DFT results

Compound & Symmetry & Case & Functional & Remark & Result \\
\hline
GeSi3 & P-4m2 & vanadium (V, which isn't a vacancy) on Si's site, an ordered alloy, on the 2g site with 2 Si + 2 Ge neighbours at a mean 2.38 Å & HSE06 & - & V–Si nearest-neighbour bond length for charge 0 2.45 Å; vanadium displacement from the lattice site in the 0 charge state 0.01 Å; V–Si nearest-neighbour bond length for charge -1 2.46 Å; vanadium displacement from the lattice site in the -1 charge state 0.02 Å \\
CH$_{3}$I* on N/Ti-terminated TiN(100) & - & - & RPBE//rev-vdW-DF2 & the same calculation in rev-vdW-DF2 missed its lab check & chemisorption or physisorption energy (negative if bound) 0.11 eV; ΔE$_{f}$ (vs. CH$_{4}$(g), HI(g), H$_{2}$(g)) 0.85 eV \\
a shorted capacitor of tetragonal (P4mm) BaTiO3 (001) between SrO-ended SrIrO3(001) electrodes & - & 17 cation planes thick, ending in TiO2, cubic perovskite SrIrO3 strained to fit the film, abrupt single-domain model & r²SCAN+rVV10 & this method missed its lab check; includes any change in the interface's bonding & switching-induced shift of the electron injection barrier (P away from minus toward the electrode) 0.63 eV; change in electron Schottky barrier height on polarization reversal, scaled to a thick film (P away from minus toward the electrode) 0.87 eV; effective interfacial screening length 0.112 Å \\
beta-Si3N4 & P63/m & P on Si's site next to interstitial O, charge 0, spin 1/2, about Cs symmetry, nucleus: Si with 4 N at 1.73 to 1.75 Å, 3.34 Å from the atom with the most spin, mean of 2 alike & HSE06 & the isotropic part lacks core polarization & ²⁹Si A-tensor principal component of least magnitude 1.27 MHz; ²⁹Si principal hyperfine coupling constant (intermediate in magnitude) 2.78 MHz; ²⁹Si principal hyperfine coupling constant of largest magnitude 2.86 MHz \\
amorphous silicon oxycarbide with 9% C and no H (modelled as Si42C10O64) & - & one NH3 molecule, at one cell's lowest site, centred 2.29 Å from the nearest atom of the undisturbed glass, closest contact N to Si 1.96 Å & rev-vdW-DF2 on r²SCAN+rVV10 geometries & not checked against measurements; the glass is a bond-switching model; for the intact gas, which may also react with the glass & solution energy E$_{sol}$ (gas-phase reference, negative = bound) -1.27 eV \\
5-layer stack of BN in Ab Ca Bc Cb Bc stacking & - & atomic planes listed from the bottom, A/B/C for anions and a/b/c for cations & LDA & not checked against measurements; the LDA lacks long-range dispersion & per-interface interlayer cohesive energy 10.17 meV Å⁻² \\
reaction SiCH3* + H* → CH4* + Si* on Si-terminated C49-TiSi2(021) (axes a < c < b) & - & - & optB88-vdW//rev-vdW-DF2 & not checked against measurements & reaction energy at infinite separation of the adsorbed species 0.44 eV \\
clean RuAl(110) slab & - & surface Al atom (bonded to 6 Ru and 3 Al, and to Cl of the adsorbate; level with the adsorbate-free surface's top heavy atom) beside reacted ClF3 (split into Cl (on Al and Ru), F (on Al and Ru) and 2 × F (on Al)), adsorbate coverage of 1.00 per nm² & r²SCAN ΔSCF on r²SCAN+rVV10 geometries & its lab check passed, but had no case like this; other products may be lower & Al 2p3/2 relative binding energy (substrate line set to zero) 0.66 eV; initial-state contribution to the Al 2p3/2 core-level shift relative to the substrate peak 0.78 eV; ΔBE_final(Al 2p3/2) vs. substrate peak -0.12 eV \\